## orthorhombic Co2O(PO4) (Pnnm)
r2SCAN+U results
density: 3.93 g/cm3
energy above the convex hull of competing phases: 55 meV per atom